Calculated properties

Formula	Functional	Remark	Result
Immm Na2PtO2(001) on F-43m AlP(110)	r2SCAN+rVV10	-	work of separation 0.408 J/m²; shortest distance across 3.07 Å; interface dipole -1.56 eV
orthorhombic BaPd (010)/monoclinic ZrO2 (110) junction	r2SCAN+rVV10	this method failed a lab check: work of separation	work of separation 0.939 J/m²
orthorhombic Pt3Ge2 (001)/cubic RuAl (111) junction	r2SCAN+rVV10	-	work of separation 4.13 J/m²; shortest distance across 2.45 Å; contact potential 0.203 eV
trigonal Si3N4 (10-10)/α-CdP2 (100) junction	r2SCAN+rVV10	-	work of separation 1.69 J/m²; shortest distance across 2.14 Å; interface dipole 0.453 eV
cubic SrZrO3 (100)/tetragonal SnO (001) junction	r2SCAN+rVV10	-	work of separation 0.414 J/m²; shortest distance across 3.37 Å; interface dipole -0.206 eV
tetragonal Mo5Si3 (110)/monoclinic PrCuS2 (001) junction	r2SCAN+rVV10	this method failed a lab check: work of separation	work of separation 1.96 J/m²
trigonal SiTe2 (0001)/tetragonal AlGaAs2 (112) [zincblende (110)] junction, lattice match 3	r2SCAN+rVV10	this method failed a lab check: work of separation	work of separation 0.204 J/m²
Os (0001) in contact with baddeleyite-structured ZrO2 (−111)	r2SCAN+rVV10	this method failed a lab check: a work of adhesion's change between two substrates	work of separation 1.55 J/m²; work of adhesion (at most twice the metal's surface energy) 1.55 J/m²; contact angle 125 degrees